Simulation summary

compound  symmetry  case  theory  remark  result  lab value
hcp Ag  P63/mmc  (10-10) surface, 14.9 Å film  EAM (force field)  -  surface energy 0.7 J/m2  Ag (Fm-3m): mean surface energy = 1.14 J/m² (crystal-vapour)
MgCdPb₂O₄  #107  -  DFT (PBE)  -  hole mass (harmonic mean over directions) 1.059 m_e  -
In2SeS  R3m  sheet, 3 layers  DFT (LDA)  doubtful  ionization potential 6.1 eV  -
ordered In₀.₅Ga₀.₅O  #156  2D sheet, 4 layers thick  PBE+D3(BJ)  doubtful  work function 4.5 eV  -